Simulation summary

r²SCAN+rVV10 gives the cubic LiBr(100)/monoclinic InGa3N4(010) [wurtzite (11-20)] interface a W_sep of 1.22 J/m2, a shortest interatomic distance across the interface of 1.97 Å and an interface dipole barrier of -0.462 eV.
r²SCAN+rVV10 gives P63mc BeO(10-10) on I4/mmm K2HgO2(001) a W_sep of 0.301 J/m2, a shortest interatomic distance across the interface of 2.91 Å and an interface dipole barrier of 0.465 eV.
r²SCAN+rVV10 gives C2/c Ta2O5(100) on R-3 NaBiO3(0001) a W_sep of 0.523 J/m2, a shortest interatomic distance across the interface of 2.22 Å and an interface dipole barrier of 2.23 eV.
r²SCAN+rVV10 gives Fm-3m BaF2(110) on F-43m TbNiSb(110) a W_sep of 1.07 J/m2, a shortest interatomic distance across the interface of 2.19 Å and an interface dipole barrier of -1.22 eV.
r²SCAN+rVV10 gives the triclinic Ca2V2O7(100)/rhombohedral Al2O3(01-12) interface a W_sep of 1.68 J/m2, a shortest interatomic distance across the interface of 1.81 Å and an interface dipole barrier of -0.235 eV.
r²SCAN+rVV10 predicts that Ta(110) on Sr2TiO4(001) (K2NiF4 structure) (remark: this method failed a lab check: a work of adhesion's change between two substrates) has a W_sep of 1.55 J/m2, a work of adhesion (lesser of the work of separation and twice the metal surface energy) of 1.55 J/m2 and a contact angle of 117 °.
r²SCAN+rVV10 gives Fm-3m TiN(100) on F-43m BN(100), fit 2 (remark: this method failed a lab check: work of separation) a W_sep of 2.73 J/m2.
r²SCAN+rVV10 gives two-layer PtS2 (remark: this method failed a lab check: work of separation) a work of separation W_sep of 0.328 J/m2.